According to HSE06 + Boltzmann transport with a constant mean free path, yttrium palladium silicide (YPd₂Si) (Pnma) (crystal structure from r²SCAN, lattice constants ordered c < b < a) (remark: not checked against measurements) has a three-axis-averaged transverse orbital Δρ/ρ(0) at Bℓ = 100 T nm (ℓ the mean free path) of 2.4 %, a three-axis-averaged transverse orbital Δρ/ρ(0) at Bℓ = 1000 T nm (ℓ the mean free path) of 68 %, a three-axis-averaged longitudinal orbital magnetoresistance at Bλ = 100 T·nm of 0.88 % and a three-axis-averaged longitudinal orbital magnetoresistance at Bλ = 1000 T·nm of 15 %. According to LAK + Boltzmann transport with a constant mean free path, YCu2Sn2 (P4/nmm) (r2SCAN structure) (remark: not checked against measurements) has a three-axis-averaged transverse orbital Δρ/ρ(0) at Bℓ = 100 T nm (ℓ the mean free path) of 4.1 %, a three-axis-averaged transverse orbital Δρ/ρ(0) at Bℓ = 1000 T nm (ℓ the mean free path) of 70 %, a three-axis-averaged longitudinal orbital magnetoresistance at Bλ = 100 T·nm of 2.6 % and a three-axis-averaged longitudinal orbital magnetoresistance at Bλ = 1000 T·nm of 34 %. According to r2SCAN + SOC + Boltzmann transport with a constant mean free path, the Li-Cd-Pb compound Li₂CdPb (F4̄3m) (relaxed using the r2SCAN functional) (remark: not checked against measurements; the lattice has imaginary phonons at 295 K in one or more functionals) has a three-axis-averaged transverse orbital Δρ/ρ(0) at Bℓ = 100 T nm (ℓ the mean free path) of 3.3 %, a three-axis-averaged transverse orbital Δρ/ρ(0) at Bℓ = 1000 T nm (ℓ the mean free path) of 120 %, a three-axis-averaged longitudinal orbital magnetoresistance at Bλ = 100 T·nm of 2.3 % and a three-axis-averaged longitudinal orbital magnetoresistance at Bλ = 1000 T·nm of 44 %. At the PBEsol + Boltzmann transport with a constant mean free path level, the Li-Au compound Li₃Au (Fm3̄m) (relaxed using the r2SCAN functional) (remark: not checked against measurements; the lattice has imaginary phonons at 295 K in one or more functionals) shows a three-axis-averaged transverse orbital Δρ/ρ(0) at Bℓ = 100 T nm (ℓ the mean free path) of 0.72 %, a three-axis-averaged transverse orbital Δρ/ρ(0) at Bℓ = 1000 T nm (ℓ the mean free path) of 20 %, a three-axis-averaged longitudinal orbital magnetoresistance at Bλ = 100 T·nm of 0.19 % and a three-axis-averaged longitudinal orbital magnetoresistance at Bλ = 1000 T·nm of 9.1 %. At the PBEsol + Boltzmann transport with a constant mean free path level, Cu2HgSnTe4 (I-42m) (r2SCAN structure) (remark: not checked against measurements; without dispersion, so weakly bound layers or chains may lie too far apart; its Fermi surface is small, so slight doping could change this greatly; it has a gap, or nearly one, in some functional, so may be no metal) shows a three-axis-averaged transverse orbital Δρ/ρ(0) at Bℓ = 100 T nm (ℓ the mean free path) of 4.6 %, a three-axis-averaged transverse orbital Δρ/ρ(0) at Bℓ = 1000 T nm (ℓ the mean free path) of 190 %, a three-axis-averaged longitudinal orbital magnetoresistance at Bλ = 100 T·nm of 1.9 % and a three-axis-averaged longitudinal orbital magnetoresistance at Bλ = 1000 T·nm of 16 %. At the r2SCAN + Boltzmann transport with a constant mean free path level, lithium zinc germanide (LiZnGe) (P6̄m2) (relaxed using the r2SCAN functional) (remark: not checked against measurements) shows a three-axis-averaged transverse orbital Δρ/ρ(0) at Bℓ = 100 T nm (ℓ the mean free path) of 1.3 %, a three-axis-averaged transverse orbital Δρ/ρ(0) at Bℓ = 1000 T nm (ℓ the mean free path) of 39 %, a three-axis-averaged longitudinal orbital magnetoresistance at Bλ = 100 T·nm of 0.28 % and a three-axis-averaged longitudinal orbital magnetoresistance at Bλ = 1000 T·nm of 7.5 %. At the PBEsol + Boltzmann transport with a constant mean free path level, C14 Laves phase KAu₂ (P6₃/mmc) (relaxed using the r2SCAN functional) (remark: not checked against measurements) shows a three-axis-averaged transverse orbital Δρ/ρ(0) at Bℓ = 100 T nm (ℓ the mean free path) of 0.81 %, a three-axis-averaged transverse orbital Δρ/ρ(0) at Bℓ = 1000 T nm (ℓ the mean free path) of 30 %, a three-axis-averaged longitudinal orbital magnetoresistance at Bλ = 100 T·nm of 0.24 % and a three-axis-averaged longitudinal orbital magnetoresistance at Bλ = 1000 T·nm of 7.6 %. According to r2SCAN + Boltzmann transport with a constant mean free path, Li2PtSb (F-43m) (r2SCAN structure) (remark: not checked against measurements) has a three-axis-averaged transverse orbital Δρ/ρ(0) at Bℓ = 100 T nm (ℓ the mean free path) of 0.55 %, a three-axis-averaged transverse orbital Δρ/ρ(0) at Bℓ = 1000 T nm (ℓ the mean free path) of 18 %, a three-axis-averaged longitudinal orbital magnetoresistance at Bλ = 100 T·nm of 0.57 % and a three-axis-averaged longitudinal orbital magnetoresistance at Bλ = 1000 T·nm of 16 %.